r2SCAN run on ordered AgCd₀.₅Zn₁.₅GaS₄ in P1, triclinic finished: bulk modulus B = 70 GPa
r2SCAN+rVV10 run on ordered Sr₂PBr₀.₅Cl₀.₅ in P2/m, monoclinic finished: bulk modulus B = 35 GPa
r2SCAN run on BaMgO₇Te₂ in Ama2, orthorhombic finished: bulk modulus B = 85 GPa
r2SCAN run on Fe2RuZnC in P4/mmm finished: bulk modulus B = 192 GPa
r2SCAN run on half-Heusler CoSnV finished: bulk modulus B = 163 GPa
r2SCAN run on Sc3AlO6 in Cmc21 finished: bulk modulus B = 176 GPa
r2SCAN run on TaIrSi in Pnma finished: bulk modulus B = 279 GPa
r2SCAN run on B₂Fe₂La in I4/mmm, tetragonal finished: bulk modulus B = 130 GPa
r2SCAN+U run on cubic perovskite F₃RbV finished: bulk modulus B = 75 GPa
r2SCAN+rVV10 run on C14H9O10S2Yb in P-1 finished: bulk modulus B = 28 GPa
r2SCAN run on FePd₉Sn₂ in P4/mmm, tetragonal finished: bulk modulus B = 172 GPa
r2SCAN run on MnMo₄Nb₅ in P4/mmm, tetragonal finished: bulk modulus B = 191 GPa
r2SCAN run on Ag2MnGeS4 in I-4 finished: bulk modulus B = 61 GPa
r2SCAN run on Ge₄RhSr₂Zn₃ in P4̄m2, tetragonal finished: bulk modulus B = 72 GPa
r2SCAN run on Sr2Ni3GaGe4 in P-4m2 finished: bulk modulus B = 90 GPa
r2SCAN run on CuHoS₂ in Pnma, orthorhombic finished: bulk modulus B = 80 GPa